DFT results

Compound	System	Method	Remark	Isotropic ²⁹Si hyperfine coupling a [MHz]	Axial ²⁹Si hyperfine coupling b (A∥ = a + 2b) [MHz]
4H-silicon carbide	substitutional oxygen on the carbon site next to silicon on the carbon site, 4H polytype, charge +1, spin 1/2, on the hexagonal site of C and the quasi-cubic site of C, about Cs symmetry, nucleus: Si with 4 C at 1.88 to 1.89 Å, 2.94 Å from the atom with the most spin	HSE	this charge is never the stable one; the isotropic part lacks core polarization	-27.9	-2.31
silicon	gallium at a substitutional site next to tellurium at a substitutional site, charge 0, spin 1/2, about C3v symmetry, nucleus: Si with 4 Si at 2.36 Å, 4.48 Å from the atom with the most spin, mean of 3 alike, the higher in isotropic coupling's size of 2 such	r2SCAN on HSE06 geometries	the cell is far too small for this state; sensitive to the k-mesh; the isotropic part lacks core polarization	-22.7	0.09